DFT results

BaNiO2 [Cmcm], (010) surface, slab: large | r2SCAN | adsorption energy of O by r2SCAN 1.46 eV
Co-Ni compound Co3Ni8 [C2/m], (010)-oriented surface | r2SCAN | work function 4.79 eV